Computed values

In2TeSe in Cm, #8, free-standing 2D crystal, 1 monolayer by LDA → calculated energy gap 1.47 eV
rock-salt PbSe in Fm-3m, (001) surface, 6.1 Å film by PBEsol → calculated energy gap 1.13 eV; vs experiment: bulk PbSe (Fm-3m): band gap = 0.27 eV (approximate)